Calculated properties

Q: What does optB88-vdW give for the K<sub>2</sub>PdS<sub>2</sub>(1 0 0) surface (No. 71) (7.2 Å slab) (remark: doubtful: it includes the strain energy of another functional's geometry)?
A: The surface energy is 1.0 J/m².

Task: estimate the mBEEF result for Sn substituting for Sb in Hf4AlC2Sb (P-6m2) (1 in 4) (remark: doubtful: it includes the strain energy of another functional's geometry).
Answer: substitution energy -0.1 eV

Task: estimate the hybrid DFT (HSE06) result for a neutral vacancy on the O sublattice (VO) (site 4 of 4) in TeSO<sub>4</sub> (No. 9) (24 atoms per supercell, pure elements as reference).
Answer: formation energy 2.5 eV

Task: estimate the MACE-MPA-0 (machine-learned potential) result for the Fe<sub>3</sub>Co<sub>4</sub>(1 0 1) surface (No. 139) (8.3 Å slab).
Answer: surface energy 2.6 J/m²